Calculations on Ru4C [Pm-3m] with DFT (PBE) yield a ΔE_f of 0.38 eV atom⁻¹.
Calculations on AgInS2 [P3m1] (on the lattice of AgInSe2) with DFT (PBEsol) (remark: doubtful) yield a mean Fermi speed of 2.257 10⁵ m/s.
Calculations on monoclinic Fe3NiB4 [Cm] (+1% [100] uniaxial strain, lateral dimensions fixed) with DFT (PBE) yield a calculated band-gap energy of 0.00 eV.
With DFT (PBEsol), we obtain for a 2D sheet of NbWS2Se2 (remark: doubtful) a work function Φ of 5.77 eV.
With DFT (PBEsol), we obtain for tetragonal CoNiAl2 [P4/mmm] (under 16 GPa) a mean atomic volume of 10.7 Å3/atom.
With PET-OMAD-S (machine-learned potential), we obtain for Cd3STe2 [I-4m2] (+1% biaxial strain in the (100) plane) a mean atomic volume of 31.1 Å3/atom.
With DFT (PBEsol), we obtain for tetragonal Ba2LiScO4 [P4/mmm] (biaxially strained by +1% in the (001) plane) a harmonic mean of the directional hole effective masses of 0.947 m_e, an E_strain of 1.922 meV/atom and an avg. in-plane stress (+ = tension) of 1.994 GPa.
In experiments on Ba2FeMoO6 (Fm-3m), a = 8.06 Å (double perovskite). Calculations on double perovskite Ba2FeMoO6 with DFT (PBE) yield a crystal density of 6.464 g/cm³, an average nearest-neighbor distance ⟨d_NN⟩ of 2.157 Å, a lattice parameter along the a axis of 8.127 Å and an avg. NN distance at the Fe site (6 neighbors) of 2.104 Å.
With DFT (PBEsol), we obtain for tetragonal SrHfO3 [P4/mbm] (ε_[110] = +0.75%, uniaxial) an E_strain of 0.576 meV/atom and a uniaxial stress (+ tensile, − compressive) of 2.071 GPa.
Measurements on unstrained InAs (zincblende, F-43m) find a band gap of 0.35 eV (300 K). With hybrid DFT (HSE06), we obtain for InAs (-4.5% (001) biaxial strain, out-of-plane dimension fixed) a calculated minimum direct band gap of 0.887 eV.
Calculations on MnRuAs [P-62m] with revPBE yield an electronic density of states near the Fermi level (within about 0.2 eV) of 0.453 states/eV per atom, a spin polarization near E_F of -37.25 % and a maximum atom-resolved spin moment of 3.479 μ_B.
With MEAM (force field), we obtain for Mn2FeNi [P4/mmm] a minimum optical phonon frequency ω_min at the Γ point (imaginary modes negative) of 102.3 1/cm.